First-principles data

compound	space group	case	theory	cell spin magnetic moment [Bohr magnetons]	highest spin magnetic moment among all atomic sites [Bohr magnetons]
reidite (ZrSiO4)	I4_1/a	K-on-Zr substitution, substitution level 1/4	DFT (r2SCAN)	3	0.415
CsBC4N4	C2/c	neutral C monovacancy, 40-atom supercell	DFT (LDA)	2	1.013